DFT results

Task: estimate the HSE06 on r²SCAN geometries result for an O atom (bonded to 1 In, 1 Ga and 1 Zn at 1.85 to 2.16 Å) in low-density non-crystalline InGaZnO4 (mass density 4.75 g/cm³) (defect-free, melt-quenched sample 2) (remark: such values missed their lab check; a learned potential made the glass).
Answer: ¹⁷O QCC (C_Q) 5.07 MHz

Q: What does LDA on r²SCAN+rVV10 geometries give for a free-standing (001) film of 2 cation layers cut from polar orthorhombic (Pca21) ZrO2 (polar axis c, with 2 H2O taken up on each face and 1 × (H⁺ taken off on the positive face and H⁺ added on the negative face) per 27 Å² cell) (remark: not checked against measurements; sensitive to the arrangement of H)?
A: The vacuum level difference between the polar faces (positive minus negative) is 0.35 eV.

Task: estimate the PBE0-D3(BJ) result for gaseous IF5.
Answer: total dipole moment 2.38 D, highest occupied molecular orbital eigenvalue, ε_HOMO -10.64 eV, calculated HOMO-LUMO separation 8.21 eV, ZPE 30.4 kJ/mol, entropy at 298 K and standard pressure 338 J/(mol K) and calculated harmonic wavenumber of the strongest IR absorption band 642 cm⁻¹

Q: What does r²SCAN give for an O atom (bonded to 1 In, 1 Ga and 1 Zn; 3.43 Å from the defect) at interstitial H (charge -1; as H on metal; nearest metals Ga at 1.6 Å, In at 2.4 Å, Zn at 2.9 Å, Ga at 2.9 Å and Ga at 3.0 Å) in amorphous In-Ga-Zn oxide (In:Ga:Zn = 1:3:6) (remark: such values missed their lab check; a learned potential made the glass; usually not the lowest form at this charge)?
A: The ¹⁷O QCC (C_Q) is 5.73 MHz and the asymmetry parameter η of the electric field gradient tensor is 0.89.

Task: estimate the r²SCAN result for O vacancy in the vicinity of the a-SiO2/a-ZrO2 interface (1.2 Å into the amorphous ZrO2 from interface 1, total charge +1, reaction: H in the O vacancy → the vacancy + H on a nearby anion) (remark: one path at one site in one model; an end point may not be fully relaxed; may include a change elsewhere in the stack; more than one step, with one saddle converged; the products have a lower arrangement; not checked against measurements).
Answer: reverse barrier 0.12 eV

Task: estimate the harmonic transition-state theory on optB88-vdW//rev-vdW-DF2 result for the reaction Ni(CH2CHCH2)(Cp)* + H* → Ni(CH2CHCH2)* + CpH* on Ni/Si-terminated NiSi(010) (axes b < a < c) (remark: the same calculation in rev-vdW-DF2 missed its lab check on barriers; the path may rise further; only an estimate, as no saddle converged).
Answer: lg(kf/s⁻¹) at 200 °C, site-normalised, unit coverages 4.2, lg(kf/s⁻¹) at 300 °C, site-normalised, unit coverages 5.6, lg(kf/s⁻¹) at 400 °C, site-normalised, unit coverages 6.6 and base-10 logarithm of the per-site reverse rate constant in s⁻¹ at 300 °C and unit coverages -10.7

Q: What does PBEsol on r²SCAN geometries give for Ge interstitial in hydrogenated amorphous silicon nitride (a-SiN:H, 20 at.% H) (total charge 0, sample mean over the set of cells) (remark: not checked against measurements; the glass is a bond-switching model; a lower path may be missing; the guest binds to a flaw of the glass in some cells)?
A: The diffusion barrier for 10 Å of travel starting at the global-minimum site is 2.58 eV.

Q: What does ωB97M-V//ωB97X-D3(BJ) give for the gas-phase ion-pair formation e⁻ + HfF2Cl2 → HfFCl2⁺ + F⁻ + e⁻ (remark: not checked against measurements)?
A: The reaction threshold energy from thermochemistry at 0 K is 11.40 eV.